Calculated properties

When a substitutional In dopant complexed with a substitutional C dopant in diamond cubic silicon [Fd-3m] (charge 0, spin 1/2, about Cs symmetry, nucleus: Si with 4 Si at 2.36 Å, 3.78 Å from the atom with the most spin, mean of 2 alike, the lower in isotropic coupling's size of 2 such) is calculated with DFT-HSE06 (remark: the cell is far too small for this state; the isotropic part lacks core polarization), the A_iso(²⁹Si) is -2.10 MHz and the axial component b of the ²⁹Si hyperfine tensor (A∥ = a + 2b) is -2.31 MHz.

We ran DFT-HSE06 on Si on Al's site next to Zn on Al's site in wurtzite AlN [P63mc] (charge +1, spin 1/2, about C1 symmetry, nucleus: Si with 4 N at 1.74 to 1.79 Å, part of the defect, 3.76 Å from the atom with the most spin) (remark: the isotropic part lacks core polarization) and found that its A_iso(²⁹Si) is 1.43 MHz and its axial component b of the ²⁹Si hyperfine tensor (A∥ = a + 2b) is -0.23 MHz.

We ran DD-PBE0 on HSE06 geometries on a Hg substitutional on Si in 4H-silicon carbide (4H polytype, charge +1, spin 3/2, on the hexagonal site of Si, about C3v symmetry, nucleus: Si with 4 C at 1.86 to 1.88 Å, 1.86 Å from the atom with the most spin, mean of 3 alike, the lower in isotropic coupling's size of 2 such) (remark: the isotropic part lacks core polarization) and found that its A_iso(²⁹Si) is 5.40 MHz and its axial component b of the ²⁹Si hyperfine tensor (A∥ = a + 2b) is -0.27 MHz.

We ran DFT-HSE06 on a Re substitutional on Si in β-silicon nitride [P6_3/m] (charge +2, spin 1/2, about Cs symmetry, nucleus: Si with 4 N at 1.70 to 1.78 Å, 3.03 Å from the atom with the most spin, mean of 2 alike) (remark: the isotropic part lacks core polarization) and found that its A_iso(²⁹Si) is -22.6 MHz and its axial component b of the ²⁹Si hyperfine tensor (A∥ = a + 2b) is -2.50 MHz.